With ωB97X-D3(BJ), we obtain for the gas-phase insertion transition state [RhCl3···GeH2]‡ leading to Rh(GeH2Cl)Cl2 (singlet pathway, elementary step 2 of 2) a modulus of the imaginary frequency ω‡ of 44 cm-1 and a net Hirshfeld charge on the first reactant moiety of -0.23 e. With ωB97X-D3(BJ), we obtain for the transition state of the gas-phase protolysis MoH2Cp2 + H2O2 → MoH(OOH)Cp2 + H2 (on the S = 0 spin surface) a modulus of the imaginary frequency ω‡ of 926 cm-1, a length of the additional Mo-H bond between the two reactants of 2.44 Å, a MBO of the extra Mo–H bond between the two reactants of 0.15 and a net Hirshfeld charge on the first reactant moiety of 0.37 e. With ωB97X-D3(BJ), we obtain for the transition state of the gas-phase ligand exchange Pt(MeCp)(CH3)3 + SiCl4 → Pt(MeCp)(CH3)2Cl + SiCl3CH3 (on the S = 0 spin surface) a modulus of the imaginary frequency ω‡ of 121 cm-1 and a net Hirshfeld charge on the first reactant moiety of 0.57 e. Calculations on the gas-phase Pt(CH3)2(CO)2 + SiH2Cl2 → Pt(SiH2Cl)(CH3)2Cl(CO)2 oxidative addition transition state (on the S = 0 spin surface) with ωB97X-D3(BJ) yield a modulus of the imaginary frequency ω‡ of 102 cm-1 and a net Hirshfeld charge on the first reactant moiety of 0.30 e. With ωB97X-D3(BJ), we obtain for the activated complex in the gas-phase protolytic reaction between Ga(CH3)(OH)2 and H2O that yields Ga(OH)3 and CH4 (on the S = 0 spin surface) a modulus of the imaginary frequency ω‡ of 1421 cm-1, a length of the additional Ga-H bond between the two reactants of 1.85 Å, a MBO of the extra Ga–H bond between the two reactants of 0.13 and a net Hirshfeld charge on the first reactant moiety of 0.03 e. With ωB97X-D3(BJ), we obtain for the activated complex in the gas-phase protolytic reaction between B(CH3)3 and CH3SH that yields B(CH3)2(SCH3) and CH4 (on the S = 0 spin surface) a modulus of the imaginary frequency ω‡ of 1078 cm-1, a length of the additional B-H bond between the two reactants of 1.40 Å, a MBO of the extra B–H bond between the two reactants of 0.20 and a net Hirshfeld charge on the first reactant moiety of -0.10 e. With ωB97X-D3(BJ), we obtain for the transition state of the gas-phase protolysis Ni(CH2CHCH2)Cp + CH3C(O)OH → Ni(CH3C(O)O)Cp + CH3CHCH2 (singlet path) (remark: spin-contaminated) a modulus of the imaginary frequency ω‡ of 1490 cm-1, a net Hirshfeld charge on the first reactant moiety of 0.06 e and a magnitude of the net spin population on the first reactant's atoms of 0.02. With ωB97X-D3(BJ), we obtain for the transition state of the gas-phase ligand exchange CoCl2 + Al(N(CH3)2)3 → Co(N(CH3)2)Cl + Al(N(CH3)2)2Cl (2S+1 = 4) a modulus of the imaginary frequency ω‡ of 38 cm-1, a net Hirshfeld charge on the first reactant moiety of -0.24 e and a fragment spin population of reactant 1 of 2.90.